Simulation summary

[r2SCAN on r2SCAN+rVV10 geometries] clean Ir(111) surface, surface Ir atom (bonded to H and 9 Ir, and to Si of the adsorbate; 0.2 Å above the adsorbate-free surface's top heavy atom; one of 4 alike) beside reacted Si2H6 (split into H2Si2 (on Ir) and 4 × H (on Ir)), coverage 0.98 per nm² (remark: other products may be lower): Bader charge of Ir (ground state) = -0.41 e, Bader charge of Ir (with the core hole, counting its charge) = -0.52 e, range of the initial-state Ir 4f7/2 shifts over the like atoms (highest less lowest) = 0.17 eV